HSE06-D3(BJ)//r2SCAN+rVV10 gives the reaction O-H* + WF6 → O-WF5* + HF (first ligand exchange) on α-cristobalite SiO2(101) with 2.4 OSiMe3 and 2.4 OH per nm² (1.63 nm² surface cell) (remark: r2SCAN+rVV10 missed its lab check on barriers) a ΔE‡ relative to the adsorbed reactants of 1.13 eV, an E_TS relative to the separated reactants of 0.75 eV, an activation barrier for the reverse reaction, starting from the adsorbed products of 1.20 eV and an overall energy barrier including desorption (largest rise from any state to a subsequent one) of 1.13 eV.